With r2SCAN+rVV10, we obtain for the ligand transfer F* + SiCl4 → Cl* + SiFCl3, which hands Cl to a top In atom (originally bonded to 3 O and 3 F) on fluorinated bixbyite In2O3(111), with 3.4 F per nm² (1.78 nm² cell) a Bader charge of the reacting In at the TS of 2.00 e, a Bader charge of the reacting F at the TS of -0.89 e, a Bader charge of the reacting Si at the TS of 3.05 e and a Bader charge of the reacting Cl at the TS of -0.66 e.
Calculations on the etch step *In + *OH + HCl(g) → *In-Cl + H2O(g) (HCl turning OH into H2O, with its Cl going to In; once the site has reacted with 1 HCl) on bare amorphous InGaZnO4 (1.16 nm² cell) with r2SCAN+rVV10 (remark: one patch of a glass that a learned potential made; the reference surface relaxed to a lower form) yield a Bader charge of the reacting In at the TS of 1.86 e, a Bader charge of the reacting O at the TS of -1.27 e, a Bader charge of the reacting Ga at the TS of 1.93 e, a Bader charge of the reacting Cl at the TS of -0.50 e and a Bader charge of the reacting H at the TS of 0.49 e.
With r2SCAN+rVV10, we obtain for the reaction H2O(g) → OH* + H* (dissociative adsorption; OH goes to the In atom and H to the P atom) at two top atoms that surface each other across a trough (bare In and bare P) on pristine (110) facet of InP (1.47 nm² surface cell) (remark: charges from the smooth valence density) a q_Bader(reacting In) at the TS of 1.11 e, a q_Bader(reacting P) at the TS of -0.65 e, a q_Bader(reacting O) at the TS of -1.26 e and a q_Bader(reacting H) at the TS of 0.13 e.